{"formula": "zinc-blende GaAs", "sg": "F-43m", "case": "interstitial Mg, charge +2, no free-carrier scattering", "xc": "r2SCAN + T-matrix and Boltzmann transport", "remark": "this method missed its lab check on dopants that give free carriers; the defect's scattering is probably a little low", "concentration of defects at which the phonon thermal conductivity at 300 K falls by 10% [per cm³]": 2.1e+19, "concentration of defects at which the phonon thermal conductivity at 300 K falls by 50% [per cm³]": 3.7e+20}
{"formula": "zinc-blende InAs", "sg": "F-43m", "case": "Sn on In's site, charge +1, no free-carrier scattering", "xc": "HSE06 (partly with r2SCAN force constants) + T-matrix and Boltzmann transport", "remark": "the same calculation in r2SCAN missed its lab check on dopants that give free carriers; the defect's scattering is probably a little low", "concentration of defects at which the phonon thermal conductivity at 300 K falls by 10% [per cm³]": 1.5e+20}
{"formula": "4H-SiC", "case": "ruthenium at the silicon position (Ru_{Si}), 4H polytype, hexagonal Si site, neutral charge state, orientationally averaged", "xc": "r2SCAN + T-matrix and Boltzmann transport", "remark": "this method missed its lab check", "concentration of defects at which the phonon thermal conductivity at 300 K falls by 10% [per cm³]": 1.5e+18, "concentration of defects at which the phonon thermal conductivity at 300 K falls by 50% [per cm³]": 5.4e+19}
{"formula": "zinc-blende GeSi", "sg": "F-43m, #216", "case": "tungsten interstitial defect (W_{i}), modeled as ordered, uncharged defect", "xc": "r2SCAN + T-matrix and Boltzmann transport", "remark": "this method missed its lab check; the real, disordered material conducts heat much less well", "concentration of defects at which the phonon thermal conductivity at 300 K falls by 10% [per cm³]": 1.7e+18, "concentration of defects at which the phonon thermal conductivity at 300 K falls by 50% [per cm³]": 2.1e+19}
{"formula": "beta-Si3N4", "sg": "P63/m", "case": "In on Si's site, charge -3, In relaxed off the site, like an interstitial beside a vacancy, no free-carrier scattering, averaged over directions", "xc": "r2SCAN + T-matrix and Boltzmann transport", "remark": "this method missed its lab check on dopants that give free carriers; the defect's scattering is probably a little low; this method makes the pure crystal's conductivity far too high; a defect's relative effect may be much too large", "concentration of defects at which the phonon thermal conductivity at 300 K falls by 10% [per cm³]": 1.9e+18, "concentration of defects at which the phonon thermal conductivity at 300 K falls by 50% [per cm³]": 3e+19}
{"formula": "tetragonal rutile SnO2", "case": "germanium at the tin position (Ge_{Sn}), charge state 0, orientational average", "xc": "HSE06 (partly with r2SCAN force constants) + T-matrix and Boltzmann transport", "remark": "the same calculation in r2SCAN missed its lab check", "concentration of defects at which the phonon thermal conductivity at 300 K falls by 10% [per cm³]": 1.1e+20}
{"formula": "alpha-Ge", "case": "substitutional zinc (Zn_{Ge}), defect charge -2, carrier-phonon scattering not included", "xc": "r2SCAN + T-matrix and Boltzmann transport", "remark": "this method missed its lab check on dopants that give free carriers", "concentration of defects at which the phonon thermal conductivity at 300 K falls by 10% [per cm³]": 3e+19, "concentration of defects at which the phonon thermal conductivity at 300 K falls by 50% [per cm³]": 5.8e+20}
{"formula": "MgO", "sg": "Fm-3m", "case": "K on Mg's site, charge -1, no free-carrier scattering", "xc": "HSE06 (partly with r2SCAN force constants) + T-matrix and Boltzmann transport", "remark": "the same calculation in r2SCAN missed its lab check on dopants that give free carriers; the defect's scattering is probably a little low", "concentration of defects at which the phonon thermal conductivity at 300 K falls by 10% [per cm³]": 3.5e+19, "concentration of defects at which the phonon thermal conductivity at 300 K falls by 50% [per cm³]": 6.9e+20}